{"formula": "WOBr3", "sg": "#12", "case": "+2% uniaxial strain along [100], other dimensions held", "xc": "rVV10", "computed energy band gap [eV]": 0.00}
{"formula": "MgTa2C", "sg": "#166", "xc": "LDA (VWN)", "computed energy band gap [eV]": 0.00}
{"formula": "SrMgC2O6", "sg": "R-3", "xc": "HSE06", "computed energy band gap [eV]": 7.06}
{"formula": "Ta4CuNi2", "sg": "#65", "xc": "PBEsol", "computed energy band gap [eV]": 0.00}
{"formula": "Ba2Ag3Ga", "sg": "#25", "xc": "optB88-vdW", "computed energy band gap [eV]": 0.00}
{"formula": "PtSn", "sg": "#198", "xc": "HISS", "computed energy band gap [eV]": 0.00, "lab value": "PtSn (B8_1, P63/mmc): band gap = 0 eV (a metal, no gap)"}
{"formula": "MnSeF", "sg": "#156", "xc": "HSE06", "computed energy band gap [eV]": 0.00}
{"formula": "NaLa2TaO6", "sg": "P21/c", "case": "+3% uniaxial strain along [100], other dimensions held", "xc": "HISS", "computed energy band gap [eV]": 6.48}